Within PBEsol on HSE06 geometries, Mn on Ga's site in zinc-blende GaP (F-43m) (charge 0, spin 2, about C3v symmetry, nucleus: P with 4 Ga at 2.36 Å, 5.98 Å from the atom with the most spin, mean of 3 alike) (remark: the isotropic part lacks core polarization; in a test radical the isotropic part was over 25% off the all-electron value) is found to have an isotropic ³¹P hyperfine coupling a of 3.04 MHz and an axial ³¹P hyperfine coupling b (A∥ = a + 2b) of -1.38 MHz.